DFT results

Q: What does v2-sregTM give for LaHg3Al (I4mm) (-1% biaxial strain in the (001) plane)?
A: The density of states within about 0.2 eV of the Fermi level is 0.421 states/eV per atom.

Task: estimate the hybrid DFT (HSE06) result for rhombohedral N1 Y2 (R-3m).
Answer: density of states within about 0.2 eV of the Fermi level 0.542 states/eV per atom and mean Fermi velocity 4.163 10⁵ m/s

Q: What does DFT-PBEsol give for cubic Ba2 O6 Sc1 Zr1 (Fm-3m)?
A: The density of states within about 0.2 eV of the Fermi level is 0.718 states/eV per atom, the shear modulus (Hill average) is 77.27 GPa, the Young's modulus (Hill average) is 196.1 GPa, the Poisson's ratio (Hill average) is 0.269, the longitudinal speed of sound in a polycrystal is 6.481 km/s and the transverse speed of sound in a polycrystal is 3.645 km/s.

Task: estimate the DFT (r2SCAN) result for MgZr3Au2NiAl2 (Amm2) (on the lattice of MgZr3Ir2NiAl2).
Answer: density of states within about 0.2 eV of the Fermi level 0.484 states/eV per atom